LAK run on PdPtMg2 in Cmmm (remark: doubtful: it includes the strain energy of another functional's geometry) finished: E_f = -0.8 eV atom⁻¹
r2SCAN run on AlIn5P3Sb3 in Cm, Te atom occupying a Sb lattice site (TeSb) (next to 4 In), 1/9 substitution (remark: doubtful) finished: substitution energy E_sub = -0.1 eV
HSE06@PBE run on α-cristobalite aluminium orthophosphate(110) surface, 5.1 Å thick layer finished: CBM depth below vacuum = 2.1 eV
PBEsol+D3(BJ) run on AuLaS2 in Pbcm, P atom occupying a S lattice site (PS) (5-fold site), 1/16 substitution (remark: doubtful: the moment doesn't fit the electron count, so bands are partly filled on this k-mesh) finished: net magnetic moment of the simulation cell (spin only) = 0.703 μ_B, maximum site-projected spin moment = 0.190 μ_B
HSE12s+SOC run on HgRb2O2(110) surface in I4/mmm, 8.7 Å thick layer finished: CBM depth below vacuum = 1.2 eV
r2SCAN+rVV10 run on Zn4NiRh3 in P4/mmm, Pd atom occupying a Ni lattice site (PdNi), 1/4 substitution finished: substitution energy E_sub = -0.6 eV
HSE06 run on Rb2P3 in Fmmm, neutral P-site vacancy (VP) (site 1 of 2), 30-atom supercell finished: calculated HOMO-LUMO gap = 0.722 eV, net magnetic moment of the simulation cell (spin only) = 1 μ_B, maximum site-projected spin moment = 0.136 μ_B
r2SCAN+rVV10 run on niobium disilicide in P3_112, neutral Nb-on-Si antisite defect (NbSi), Si-rich case, periodic cell with 27 atoms (remark: doubtful: it includes the strain energy of another functional's geometry) finished: defect formation enthalpy ΔH_f = 3.8 eV
SOGGA run on AuAg5Pt9 in Cm (remark: doubtful: it includes the strain energy of another functional's geometry) finished: formation energy referenced to the R-3m phases of Pt3Au2 and Pt3Ag2 = -4.745 meV/atom
PBEsol run on Pt3Mn(0001) surface in P6_3/mmc, 11.2 Å thick layer finished: magnetic moment per atom = 1.1 μB/atom
HSE06+D3(BJ) run on 1T-VS2 in P-3m1, Sn substituting for V, 1 in 9 (remark: doubtful: it includes the strain energy of another functional's geometry) finished: substitution energy E_sub = 2.7 eV
LDA run on Ga5InAs3Sb3 in Pmm2, neutral Sb-site vacancy (VSb) (site 3 of 3), 24-atom cell, μ_i = μ_i(pure element) (remark: doubtful: it includes the strain energy of another functional's geometry) finished: defect formation enthalpy ΔH_f = 2.8 eV
AM05 run on tetragonal AlPt3 in P4/mbm finished: density of states within about 0.4 eV of the Fermi energy = 0.545 states/eV per atom
r2SCAN run on SnMn3(0001) surface in P6_3/mmc, 6.4 Å thick layer finished: calculated energy gap = 0.0 eV
HSE06 run on Al4Ni2PtIr in Cm, Cu atom occupying a Ni lattice site (CuNi) (next to 8 Al, 4 Ir, 1 Ni and 1 Pt), 1/8 substitution finished: substitution energy E_sub = 0.7 eV
optB88-vdW run on Ti3Se4(110) surface in C2/m, 6.7 Å thick layer finished: density of states within about 0.2 eV of the Fermi energy = 0.874 states/eV per atom